{"formula": "Rb₂Zn₃O₄", "sg": "C2/c", "xc": "HSE", "theoretical smallest direct band-gap energy E_g,dir [eV]": 3.14}
{"formula": "AgIn₃As₂S₂", "sg": "P-4m2", "xc": "HSE06+D3", "theoretical smallest direct band-gap energy E_g,dir [eV]": 0.79, "theoretical E_gap with SO coupling [eV]": 0.73, "mass density [g/cm³]": 5.42, "formation energy ΔE_cp relative to the most competing phases [meV per atom]": 43}
{"formula": "calcium metavanadate", "sg": "Pbcn", "xc": "HSE", "theoretical smallest direct band-gap energy E_g,dir [eV]": 3.88}
{"formula": "Sr4Bi6O19", "sg": "I23", "xc": "r²SCANh", "theoretical smallest direct band-gap energy E_g,dir [eV]": 1.52, "theoretical E_gap with SO coupling [eV]": 1.56, "mass density [g/cm³]": 6.96, "formation energy ΔE_cp relative to the most competing phases [meV per atom]": 71}
{"formula": "MnPO4", "sg": "Pnma", "xc": "r²SCAN+U", "theoretical smallest direct band-gap energy E_g,dir [eV]": 1.51}
{"formula": "CuAlTeS", "sg": "I2₁2₁2₁", "xc": "HSE", "theoretical smallest direct band-gap energy E_g,dir [eV]": 1.77, "theoretical E_gap with SO coupling [eV]": 1.64}
{"formula": "ordered Mg₀.₂₅Cd₀.₇₅S", "sg": "Pmn2₁", "xc": "HSE06+D3", "theoretical smallest direct band-gap energy E_g,dir [eV]": 2.86, "theoretical E_gap with SO coupling [eV]": 2.84, "mass density [g/cm³]": 4.27, "formation energy ΔE_cp relative to the most competing phases [meV per atom]": 28}
{"formula": "Pb₂Tb₂O₇", "sg": "Fd-3m", "xc": "HSE", "remark": "4f levels left out", "theoretical smallest direct band-gap energy E_g,dir [eV]": 2.29}
{"formula": "CdSb₄Te₇", "sg": "P-3m1", "xc": "HSE", "theoretical smallest direct band-gap energy E_g,dir [eV]": 0.31, "theoretical E_gap with SO coupling [eV]": 0.07}
{"formula": "BaSn(PO₄)₂", "sg": "C2/m", "xc": "HSE", "theoretical smallest direct band-gap energy E_g,dir [eV]": 6.15, "theoretical E_gap with SO coupling [eV]": 5.97, "mass density [g/cm³]": 4.29, "formation energy ΔE_cp relative to the most competing phases [meV per atom]": -26, "measured": "optical gap 3.65 eV (UV absorption edge, UV-Vis absorption), density 4.369 g/cm³ (single crystal, 298 K, X-ray density, single-crystal X-ray diffraction)"}
{"formula": "Ba₂Ti₃O₈", "sg": "C2/m", "xc": "HSE", "theoretical smallest direct band-gap energy E_g,dir [eV]": 4.37}
{"formula": "DyZnAsO", "sg": "P4/nmm", "xc": "HSE", "remark": "4f levels left out", "theoretical smallest direct band-gap energy E_g,dir [eV]": 1.76, "theoretical E_gap with SO coupling [eV]": 1.65}